formula; symmetry; system; method; remark; result
Al1 C2 Se1 Ti4; P-6m2, hexagonal; at the lattice parameters of Hf4AlC2Se; GAM; -; average DOS within approximately ±0.2 eV of the Fermi level 0.326 states/eV per atom
Bi1 La1 Li2 S4; P2/m, monoclinic; -; r2SCAN meta-GGA; doubtful; effective mass of electrons 0.42 m0
Pd6AuAg; P4/mmm; -; PBEsol+DMFT; -; "largest lasting magnetic moment of any d shell in the paramagnetic regime 0.107 Bohr magnetons; largest instantaneous d-shell magnetic moment 0.698 Bohr magnetons; quasiparticle mass enhancement 1.196"
Li2InBS4; Aem2; -; DFT (PBEsol); -; E_form -0.85 eV per atom
SrGa2P2; P63/mmc; -; DFT (PBEsol); -; bulk modulus B 66 GPa
Hf4 S5 Te3; P3m1, trigonal; -; r²SCAN+D3(BJ); -; average DOS within approximately ±0.4 eV of the Fermi level 0.234 states/eV per atom
Sc1 Zr5; Cm, monoclinic; -; SevenNet-0 (machine-learned potential); -; volume per atom 23.5 Å^3/atom
Mo3 Pt5; Cmmm, orthorhombic; -; DFT (PBEsol); -; "average DOS within approximately ±0.2 eV of the Fermi level 1.077 states/eV per atom; Hill shear modulus 131.7 GPa; Young's modulus E in the Hill approximation 343.6 GPa; energy difference ΔE with respect to the P4/mmm phase 108.7 meV atom⁻¹; Poisson's ratio from the Hill-averaged bulk and shear moduli 0.305; vL (polycrystal) 5.173 km/s"
Co1 Cu1 Mo1 Rh1; F-43m, cubic; -; HSE06 hybrid DFT; "not the ground state; without LO-TO splitting"; highest optical phonon frequency at Γ 219 cm^-1
Ga1 Ta2 W3; Cmmm, orthorhombic; -; BEEF-vdW; -; E_form 0.07 eV per atom
Ga4 In1 N2 P2 Sb1; Cm, monoclinic; P = 5 GPa; BLYP; -; average DOS within approximately ±0.2 eV of the Fermi level 0.109 states/eV per atom
C14H8Fe2N6O4S4; P-1, triclinic; P = 8 GPa; HSE06+D3; -; "maximum first-shell bond length around iron 1.747 angstrom; volume change -25.51 %"